Computed values

## La-Cu-Al-Ga compound La2Cu2Al5Ga [Amm2]
GGA-PBEsol results
aggregate compressional wave velocity VP: 5.603 km/s
polycrystalline transverse sound velocity: 3.320 km/s
Debye temperature from elastic constants: 410.0 K

## V6MnCo [P4/mmm], neutral H interstitial, 32-atom cell, from the pure elements
HSE results
remark: doubtful: it includes the strain energy of another functional's geometry
formation energy E_f: -0.12 eV

## Hf-Ru compound Hf2Ru [P4/mmm]
PET-OMat-S (machine-learned potential) results
V/N: 18.7 Å³/atom

## Ti-Fe-Al compound TiFe2Al [Fm-3m], (110)-oriented surface, film 8.1 angstroms in thickness
GGA-PBEsol results
calculated bandgap energy: 0.00 eV

## calcium scandium platinum phosphide (Ca2ScPt7P3) [I-4m2], neutral point defect Sc_i, vs. pure elements, 26 atoms/cell
SevenNet-l3i5 (machine-learned potential) results
formation energy E_f: -0.79 eV

## Mg2Cd2S3Te [R3m], neutral point defect V_Te, vs. pure elements, 32 atoms/cell
DFT-LDA results
remark: doubtful: it includes the strain energy of another functional's geometry
formation energy E_f: 2.88 eV

## VCo2Ga3 [P4/mmm], (110) surface, 5.9 Å film
GGA-PBEsol results
remark: doubtful
WF: 4.67 eV

## cesium sodium iron hydride (Cs2NaFeH6) [P-3m1]
GGA-PBEsol results
remark: doubtful: the cell's symmetry or starting geometry may have kept it from a lower structure
calculated bandgap energy: 0.00 eV

## CdZn3O4 [P21], F substituting for O (site 1 of 4), 1 in 16
HSE results
remark: doubtful: it includes the strain energy of another functional's geometry
substitution energy E_sub: -0.18 eV

## CdZn5S3Se3 [Cm], point defect Li_Zn (site 3 of 5), 1 out of 15
GGA-PBEsol results
substitution energy E_sub: 0.21 eV

## PbCGe2Si6 [Cm]
LAK results
remark: doubtful: it includes the strain energy of another functional's geometry
ΔHf: 0.36 eV atom⁻¹

## TlGeVCl6 [P312], neutral point defect H_i, 27-site supercell
LC-ωPBE results
remark: doubtful
calculated largest spacing between adjacent energy levels near the Fermi level: 5.768 eV